harmonic transition-state theory on rev-vdW-DF2 predicts that decomposition of adsorbed (CH3)2NNH2 to adsorbed N(CH3)2 and adsorbed NH2 on Ru(0001) with 5.9 preadsorbed Cl atoms per nm² (1.02 nm² cell) (remark: this method missed its lab check on clean surfaces' barriers; any barrier to entering the layer is left out; may be too fast, as any rise to the separated fragments isn't counted) has a log10 γ (reaction probability per gas-phase collision with the surface, no blocking by the layer, 300 °C) of 0.0.